formula  system  method  remark  Arrhenius parameter Ea for the rate constant from the adsorbed state at 250 °C [eV]  log10 of the prefactor of the reaction from the adsorbed state in s⁻¹ at 250 °C  decadic logarithm of the rate coefficient in s⁻¹ for reaction out of the adsorbed state at 250 °C  log10 of the reaction probability at 250 °C
a-SiO2 with an OH site density of 4.1 sites/nm²  reaction O-H* + Hf(MeCp)2Me(OMe) → O-Hf(MeCp)2Me* + MeOH (Hf(MeCp)2Me(OMe) = methoxo(methyl)bis(methylcyclopentadienyl)hafnium) at a full inhibitor layer of (dimethylamino)trimethylsilane (bound by SiMe3(NMe2) + H* → SiC3H9* + C2H7N; 2.8 per nm²), 1.45 nm² surface unit cell, gas-phase pressure of 10 Pa  transition-state theory on r²SCAN+rVV10  not checked against measurements; a higher saddle may lie on the way; one patch of a glass that a learned potential made; the slab has a lower form; with estimated vibrations  3.11  10.1  -19.9  -32.9